DFT results

alpha-ZrSi in Pnma by AM05 (remark: doubtful: it includes the strain energy of another functional's geometry) → heat of formation -1.05 eV per atom; vs experiment: formation enthalpy -37 kcal/mol (FeB type, 298 K)
orthorhombic Zr₂VSi₂Ge in Cmmm by r2SCAN → heat of formation -0.42 eV per atom